We ran DFT (r2SCAN) on the MnAu3(100) surface in I4/mmm (t_film = 6.0 Å) and found that its work function is 4.78 eV. We ran DFT (r2SCAN) on a neutral Ge vacancy (V(Ge)) in Zr2PdGe2 in P4/mbm (pure-element reservoirs, 30-atom supercell) and found that its formation energy is 2.31 eV. We ran vdW-DF-C09 on LaSc2Ga4 in Immm and found that its density of states within about 0.2 eV of the Fermi level is 0.625 states/eV per atom. We ran MACE-MPA-0 (machine-learned potential) on the La2Sb(101) surface in P4/nmm (t_film = 16.4 Å) and found that its surface energy is 0.79 J/m². When Hf substituting for Y (next to 4 Al and 4 Zn) in Y4ZnAl3 in P4/mmm (25% Hf) is calculated with SG4, the density of states within about 0.4 eV of the Fermi level is 0.542 states/eV per atom. We ran DFT (r2SCAN) on xenotime-type HoAsO4 and found that its magnetic moment is 0.67 μB per atom. When ordered Cs0.5Rb0.5Sn2Br5 in I422 is calculated with vdW-DF-cx, the volume is 32.4 Å³ per atom. We ran DFT (PBEsol) on a neutral As-on-In antisite (next to 3 As and 1 Sb) in In8As7Sb in P-4m2 (32-atom cell, from the pure elements) and found that its formation energy is 1.48 eV. We ran HSE06+SOC on ZnMoF6 in C2/m and found that its largest spin moment on one atom is 1.738 μB and its largest orbital moment on one atom, in size is 0.191 μB. We ran r²SCAN+rVV10 on NiCu in P6_3/mmc and found that its density of states within about 0.4 eV of the Fermi level is 1.071 states/eV per atom. We ran r²SCAN+SOC on the Zr3C2(11-20) surface in R-3m (t_film = 6.6 Å) and found that its surface energy is 2.65 J/m². We ran DFT (r2SCAN) on the NiAgBi2(11-20) surface in P-3m1 (t_film = 12.9 Å) and found that its mean distance to the nearest neighbour is 2.691 Å, its distance between the film's outermost nuclei is 10.86 Å and its shortest distance between two atoms is 2.584 Å. We ran DFT-LDA on YMoN3 in Cmcm (remark: doubtful: it includes the strain energy of another functional's geometry) and found that its formation energy is -1.23 eV per atom. When LiNbO3-type MgTiO3 is calculated with PBEsol+DMFT, the largest lasting moment of a d shell in the paramagnet is 0.024 μB and the largest instantaneous moment of a d shell is 1.173 μB. We ran DFT (PBEsol) on substitutional Co on the Pd site (Co(Pd)) (site 4 of 4) in Sc3Pd7 in P-1 (1/21 substitution) and found that its density of states within about 0.4 eV of the Fermi level is 0.453 states/eV per atom, its spin polarisation near the Fermi level is -23.16 %, its net spin moment of the cell is 1.067 μB and its largest spin moment on one atom is 1.106 μB. When substitutional Al on the Sn site (Al(Sn)) (next to 1 Ag and 5 Sb) in AgSn5Sb4 in Fmmm (1/15 substitution) is calculated with DFT-LDA, the density of states within about 0.4 eV of the Fermi level is 0.486 states/eV per atom.